When a Bi(0001) contact to BiOCl monolayer is calculated with r²SCAN+rVV10 with HSE06 band edges (remark: this method failed a lab check: a barrier's change between two contacts, against spectra), the electron barrier height is -0.28 eV.

We ran r²SCAN on Nb2V3Pt (P63/mmc) and found that its Vzz(Pt) is -5.45 ×10²¹ V/m² and its electric field gradient asymmetry η at the platinum nucleus is 0.00.